Simulation summary

Al(CH3CH(CH2)CH3)2Cp adsorbed on Al-terminated θ-CuAl2(001); detailed balance with unit sticking on optB88-vdW//rev-vdW-DF2 (remark: the same calculation in rev-vdW-DF2 missed its lab check on binding energies); log10 of the desorption rate constant in s⁻¹ at 200 °C 4.3; log10 of the desorption rate constant in s⁻¹ at 300 °C 7.0; log10 of the desorption rate constant in s⁻¹ at 400 °C 8.8
Al(CH3CH(CH2)CH3)Cl2 adsorbed on Al/Rh-terminated RhAl(110); detailed balance with unit sticking on r²SCAN+rVV10//rev-vdW-DF2 (remark: the same calculation in rev-vdW-DF2 missed its lab check on binding energies); log10 of the desorption rate constant in s⁻¹ at 200 °C -5.5; log10 of the desorption rate constant in s⁻¹ at 300 °C -1.5; log10 of the desorption rate constant in s⁻¹ at 400 °C 1.4
CH2NH on Mo(321); detailed balance with unit sticking on r²SCAN+rVV10//rev-vdW-DF2 (remark: the same calculation in rev-vdW-DF2 missed its lab check on binding energies); log10 of the desorption rate constant in s⁻¹ at 200 °C -13.7; log10 of the desorption rate constant in s⁻¹ at 300 °C -8.3; log10 of the desorption rate constant in s⁻¹ at 400 °C -4.5
cyclo[CH2CH2CH2CHCH] ring on Ni-terminated Ni2Si(100), δ phase, axes ordered b < a < c; detailed balance with unit sticking on rev-vdW-DF2 (remark: this method missed its lab check on binding energies); log10 of the desorption rate constant in s⁻¹ at 200 °C 1.3; log10 of the desorption rate constant in s⁻¹ at 300 °C 4.1; log10 of the desorption rate constant in s⁻¹ at 400 °C 6.0
CH3Cl adsorbed on Si-terminated ZrSi2(021) (axes c < a < b); detailed balance with unit sticking on rev-vdW-DF2 (remark: this method missed its lab check on binding energies); log10 of the desorption rate constant in s⁻¹ at 200 °C 11.0; log10 of the desorption rate constant in s⁻¹ at 300 °C 11.6; log10 of the desorption rate constant in s⁻¹ at 400 °C 12.1
NbF4(ads) on NbSi2(10-12) with Si termination; detailed balance with unit sticking on rev-vdW-DF2 (remark: this method missed its lab check on binding energies; some starts fell apart, so it may be short-lived); log10 of the desorption rate constant in s⁻¹ at 200 °C -4.8; log10 of the desorption rate constant in s⁻¹ at 300 °C -0.9; log10 of the desorption rate constant in s⁻¹ at 400 °C 1.7
atomic Cl adsorbed on Ru/Si-terminated CsCl-type RuSi(110); detailed balance with unit sticking on r²SCAN+rVV10//rev-vdW-DF2 (remark: the same calculation in rev-vdW-DF2 missed its lab check on binding energies); log10 of the desorption rate constant in s⁻¹ at 200 °C -18.4; log10 of the desorption rate constant in s⁻¹ at 300 °C -12.8; log10 of the desorption rate constant in s⁻¹ at 400 °C -8.8
C2H2 adsorbed on Si-terminated HfSi(210) (axes b < c < a); detailed balance with unit sticking on rev-vdW-DF2 (remark: this method missed its lab check on binding energies); log10 of the desorption rate constant in s⁻¹ at 200 °C -8.0; log10 of the desorption rate constant in s⁻¹ at 300 °C -3.6; log10 of the desorption rate constant in s⁻¹ at 400 °C -0.6
C2H4 on Rh(211); detailed balance with unit sticking on r²SCAN+rVV10//rev-vdW-DF2 (remark: the same calculation in rev-vdW-DF2 missed its lab check on binding energies; the slab's lower magnetic state isn't used); log10 of the desorption rate constant in s⁻¹ at 200 °C -3.2; log10 of the desorption rate constant in s⁻¹ at 300 °C 0.2; log10 of the desorption rate constant in s⁻¹ at 400 °C 2.5
surface-bound NO on silicon-terminated tetragonal WSi2(112); detailed balance with unit sticking on RPBE//rev-vdW-DF2 (remark: the same calculation in rev-vdW-DF2 missed its lab check on binding energies; the surface itself rearranges); log10 of the desorption rate constant in s⁻¹ at 200 °C -2.0; log10 of the desorption rate constant in s⁻¹ at 300 °C 1.3; log10 of the desorption rate constant in s⁻¹ at 400 °C 3.7
NH3(ads) on Mo5Si3(110) with Si termination; detailed balance with unit sticking on RPBE//rev-vdW-DF2 (remark: the same calculation in rev-vdW-DF2 missed its lab check on binding energies); log10 of the desorption rate constant in s⁻¹ at 200 °C 11.8; log10 of the desorption rate constant in s⁻¹ at 300 °C 12.4; log10 of the desorption rate constant in s⁻¹ at 400 °C 12.8
Ru(C6H6)(chd) adsorbed on Ru(10-15), chd: 1,3-cyclohexadiene; detailed balance with unit sticking on RPBE//rev-vdW-DF2 (remark: the same calculation in rev-vdW-DF2 missed its lab check on binding energies; some starts fell apart, so it may be short-lived); log10 of the desorption rate constant in s⁻¹ at 200 °C 6.6; log10 of the desorption rate constant in s⁻¹ at 300 °C 8.7; log10 of the desorption rate constant in s⁻¹ at 400 °C 10.1
SiH3N(CH3)2 adsorbed on Si-terminated TaSi2(10-12); detailed balance with unit sticking on r²SCAN+rVV10//rev-vdW-DF2 (remark: the same calculation in rev-vdW-DF2 missed its lab check on binding energies; some starts fell apart, so it may be short-lived); log10 of the desorption rate constant in s⁻¹ at 200 °C 0.2; log10 of the desorption rate constant in s⁻¹ at 300 °C 3.4; log10 of the desorption rate constant in s⁻¹ at 400 °C 5.7
HCHO adsorbed on Si-terminated hexagonal MoSi2(10-11); detailed balance with unit sticking on r²SCAN+rVV10//rev-vdW-DF2 (remark: the same calculation in rev-vdW-DF2 missed its lab check on binding energies); log10 of the desorption rate constant in s⁻¹ at 200 °C -5.2; log10 of the desorption rate constant in s⁻¹ at 300 °C -1.4; log10 of the desorption rate constant in s⁻¹ at 400 °C 1.3
Al(CH3O)I2(ads) on Al3Ta(110) with Al termination; detailed balance with unit sticking on rev-vdW-DF2 (remark: this method missed its lab check on binding energies); log10 of the desorption rate constant in s⁻¹ at 200 °C -13.5; log10 of the desorption rate constant in s⁻¹ at 300 °C -8.0; log10 of the desorption rate constant in s⁻¹ at 400 °C -4.1
CH3CHO(ads) on CoAl(110) with Al/Co termination; detailed balance with unit sticking on optB88-vdW//rev-vdW-DF2 (remark: the same calculation in rev-vdW-DF2 missed its lab check on binding energies); log10 of the desorption rate constant in s⁻¹ at 200 °C 3.0; log10 of the desorption rate constant in s⁻¹ at 300 °C 5.6; log10 of the desorption rate constant in s⁻¹ at 400 °C 7.4